Computed values

Hf5ZrN6 (P2/m), +2.25% shear strain between [010] and [001]; PBE; density of states within about 0.4 eV of the Fermi level 0.297 states/eV per atom; energy relative to the unstrained cell 3.538 meV/atom; shear stress 4.352 GPa
WHf3Se5Te3 (P3m1), on the lattice of WMo3Se5Te3; PBE; density of states within about 0.4 eV of the Fermi level 0.425 states/eV per atom